Calculated properties

CdMgSSe (space group Pmc2_1) by DFT (LDA) (remark: doubtful: it includes the strain energy of another functional's geometry) => E_form -1.0 eV per atom